Calculated properties

## the gas-phase dissociation Pd(allyl)H → PdH + allyl
ωB97M-V//ωB97X-D3(BJ) results
remark: not checked against measurements
bond dissociation energy at 0 K: 1.99 eV